Calculations on a Ga antisite on the As site next to a H interstitial defect in gallium arsenide (GaAs) (charge state -1) with r²SCAN yield a Ga Bader charge (one atom, 0.8 Å from the defect center) of 0.12 e, a Ga Bader charge (one atom, 2.3 Å from the defect center) of 0.71 e, a Ga Bader charge (one atom, 2.4 Å from the defect center) of 0.46 e, an average partial charge from Bader analysis of 2 gallium atoms 2.8 Å away from the defect center of 0.45 e, an average partial charge from Bader analysis of 2 arsenic atoms 3.6 Å away from the defect center of -0.67 e and an average partial charge from Bader analysis of 2 arsenic atoms 3.7 Å away from the defect center of -0.67 e.